First-principles data

We ran PBE+D4 on ordered Hg0.75Zn0.25 [Pm-3m, No. 221] and found that its formation energy is 0.10 eV per atom. We ran DFT (PBE) on AgLiO [P4/mmm] and found that its formation energy is -0.93 eV per atom. We ran DFT-LDA on Pd3Se5Te [P3m1, No. 156] and found that its formation energy is -0.31 eV per atom. When CaCd2S3 [Cmmm] is calculated with SevenNet-l3i5 (machine-learned potential), the formation energy is -0.83 eV per atom. When CGe [R-3m, No. 166] is calculated with SevenNet-0 (machine-learned potential), the formation energy is 0.57 eV per atom. We ran LAK on Pt2Re2SeTe7 [P3m1] (remark: doubtful: it includes the strain energy of another functional's geometry) and found that its formation energy is 0.07 eV per atom. We ran PW91 on In2GaAlS6 [P-6m2] (remark: doubtful: it includes the strain energy of another functional's geometry) and found that its formation energy is -0.62 eV per atom. We ran DFT (PBE) on Hf2Se8TiV [Pm, No. 6] and found that its formation energy is -0.90 eV per atom. We ran PBEsol+D3(BJ) on O2SnSr [P4mm, No. 99] (remark: doubtful: it relaxed to a cell whose proportions differ from the given one's by over 8%) and found that its formation energy is -2.19 eV per atom. We ran PET-OMat-S (machine-learned potential) on Ge5SSe2Te2 [Cm] and found that its formation energy is -0.16 eV per atom. When O4SiZr [P-421m, No. 113] is calculated with r²SCAN+D3(BJ)-ATM, the formation energy is -3.14 eV per atom. As measured, O4SiZr (zircon, I41/amd) has a formation enthalpy of -2034.2 kJ/mol (298.15 K). When CuMnPd2 [Fm-3m, No. 225] is calculated with MS2 (remark: doubtful: it includes the strain energy of another functional's geometry), the formation energy is -0.28 eV per atom. When Nb4AsP3 [Cc] (Cc order with 50% unlike pairs) is calculated with PET-MAD-S 1.6 (machine-learned potential), the formation energy is -1.02 eV per atom. We ran PET-OMat-S (machine-learned potential) on Au2PdSn [Fm-3m, No. 225] and found that its formation energy is -0.16 eV per atom. We ran PET-OMAD-S (machine-learned potential) on CdPbS2 [P3m1, No. 156] and found that its formation energy is -0.45 eV per atom. When TiTaCSi [R3m] is calculated with vdW-DF (remark: doubtful: it includes the strain energy of another functional's geometry), the formation energy is -0.56 eV per atom. We ran r2SCAN meta-GGA on Ga2NP [P3m1, No. 156] (remark: doubtful: it includes the strain energy of another functional's geometry) and found that its formation energy is 0.01 eV per atom. When CN5Nb3Ru3 [P4mm, No. 99] is calculated with AM05 (remark: doubtful: it includes the strain energy of another functional's geometry), the formation energy is -0.40 eV per atom. We ran PBE+U on B3CaNiO7 [Cmme, No. 67] and found that its formation energy is -2.63 eV per atom. We ran r²SCAN+rVV10 on NaO5V2 [Pmmn, No. 59] (Pmmn before relaxation) (remark: doubtful: it includes the strain energy of another functional's geometry) and found that its formation energy is -2.59 eV per atom. We ran PET-OMat-S (machine-learned potential) on MoReS2Se2 [P3m1, No. 156] (remark: doubtful: it includes the strain energy of another functional's geometry) and found that its formation energy is -0.47 eV per atom. We ran SCAN on Se3W [P4/mbm, No. 127] (remark: doubtful: it includes the strain energy of another functional's geometry) and found that its formation energy is 0.03 eV per atom. We ran DFT (PBE) on Co4NiY [P-6m2, No. 187] and found that its formation energy is -0.14 eV per atom. When C6Cr2HfTa3 [C2, No. 5] (moments aligned ferromagnetically) is calculated with DFT (PBE) (remark: doubtful: it includes the strain energy of another functional's geometry), the formation energy is -0.40 eV per atom. We ran LAK on CTa4 [Pm-3m, No. 221] (remark: doubtful: it includes the strain energy of another functional's geometry) and found that its formation energy is -0.24 eV per atom. When CoFe3Ni [Fmm2, No. 42] is calculated with PET-OMat-S (machine-learned potential), the formation energy is -0.01 eV per atom. When Ge5Se7Sn3Te [Pm, No. 6] is calculated with MS2 (remark: doubtful: it includes the strain energy of another functional's geometry), the formation energy is -0.24 eV per atom. When ordered HgSe0.2Te0.8 [Imm2, No. 44] is calculated with DFT-LDA, the formation energy is -0.13 eV per atom. When B4Ti3V [Pm, No. 6] is calculated with PET-OMat-S (machine-learned potential), the formation energy is -0.84 eV per atom. When NbSe8W3 [P-6m2, No. 187] is calculated with rev-vdW-DF2, the formation energy is -0.62 eV per atom. When HfTaTe8Zr2 [P2/m, No. 10] is calculated with optB88-vdW, the formation energy is -0.73 eV per atom. We ran MS2 on Fe3Sn [Fm-3m, No. 225] (remark: doubtful: it includes the strain energy of another functional's geometry) and found that its formation energy is 0.04 eV per atom.